First-principles data

Compound	Case	Functional	Remark	Result
hydroxylated α-cristobalite SiO2(101) with 4.9 single silanols per nm²	reaction O-HfCl3* + H2O2 → O-HfCl2(OOH)* + HCl (co-reactant's ligand exchange; following O-H* + HfCl4 → O-HfCl3* + HCl; the grafted Hf is bonded to one O and one OH of the surface), 1.63 nm² supercell	transition-state theory on rev-vdW-DF2//r²SCAN+rVV10	r2SCAN+rVV10 missed its lab check on barriers; the products lie above the transition state	base-10 logarithm of the per-site rate (s⁻¹, per free site) of barrier crossing from the gas at 1 Torr and 100 °C 2.1; base-10 logarithm of the per-site rate (s⁻¹, per free site) of barrier crossing from the gas at 1 Torr and 200 °C 1.7; base-10 logarithm of the per-site rate (s⁻¹, per free site) of barrier crossing from the gas at 1 Torr and 300 °C 1.4; base-10 logarithm of the per-site rate (s⁻¹, per free site) of barrier crossing from the gas at 1 Torr and 400 °C 1.2; log10 k (s⁻¹) for barrier crossing from the adsorbed state, 100 °C 2.3; log10 k (s⁻¹) for barrier crossing from the adsorbed state, 200 °C 4.3
hydrogen-passivated silicon (001) surface with 2×1 periodicity	reaction Si2H6(g) + H* → SiH3* + SiH4(g) (exchange with a surface group; the molecule's Si atom gives one of its own H atoms to the leaving group, and takes the surface's) at a surface Si atom, 2.36 nm² supercell	transition-state theory on ωB97M-V//r²SCAN+rVV10	not checked against measurements	base-10 logarithm of the per-site rate (s⁻¹, per free site) of barrier crossing from the gas at 1 Torr and 400 °C -8.7; base-10 logarithm of the per-site rate (s⁻¹, per free site) of barrier crossing from the gas at 1 Torr and 600 °C -6.1; base-10 logarithm of the per-site rate (s⁻¹, per free site) of barrier crossing from the gas at 1 Torr and 800 °C -4.4; base-10 logarithm of the per-site rate (s⁻¹, per free site) of barrier crossing from the gas at 1 Torr and 1000 °C -3.2; log10 k (s⁻¹) for barrier crossing from the adsorbed state, 400 °C -1.5; log10 k (s⁻¹) for barrier crossing from the adsorbed state, 600 °C 1.8